## Hf6AlBi2 (P-62m, #189)
r2SCAN results
mean Bader basin volume (Hf): 19.2 Å³
mean Bader basin volume (Al): 20.4 Å³
mean Bader basin volume (Bi): 32.3 Å³

## Ta3MoZn8 (P3m1, #156)
r2SCAN results
mean Bader basin volume (Ta): 16.6 Å³
mean Bader basin volume (Mo): 17.7 Å³
mean Bader basin volume (Zn): 13.0 Å³

## Ca2YMoO6 (C2/m, #12)
r2SCAN+U results
mean Bader basin volume (Ca): 12.4 Å³
mean Bader basin volume (Y): 12.0 Å³
mean Bader basin volume (Mo): 9.2 Å³
mean Bader basin volume (O): 14.2 Å³

## Ni3FeSe8 (C2/m, #12)
r2SCAN+rVV10 results
mean Bader basin volume (Ni): 10.4 Å³
mean Bader basin volume (Fe): 10.1 Å³
mean Bader basin volume (Se): 22.4 Å³

## ScPd2Au (P4/mmm)
r2SCAN results
mean Bader basin volume (Sc): 9.9 Å³
mean Bader basin volume (Pd): 17.5 Å³
mean Bader basin volume (Au): 19.9 Å³

## Cs5AsSe4Cl2 (Amm2, #38)
r2SCAN+rVV10 results
mean Bader basin volume (Cs): 39.4 Å³
mean Bader basin volume (As): 17.9 Å³
mean Bader basin volume (Se): 42.2 Å³
mean Bader basin volume (Cl): 38.2 Å³

## Sc2MgAg (P4/mmm, #123)
r2SCAN results
mean Bader basin volume (Sc): 14.4 Å³
mean Bader basin volume (Mg): 13.0 Å³
mean Bader basin volume (Ag): 37.4 Å³

## Ag2GeSbTe4 (P2/m, #10)
r2SCAN+rVV10 results
mean Bader basin volume (Ag): 20.2 Å³
mean Bader basin volume (Ge): 19.9 Å³
mean Bader basin volume (Sb): 24.5 Å³
mean Bader basin volume (Te): 31.4 Å³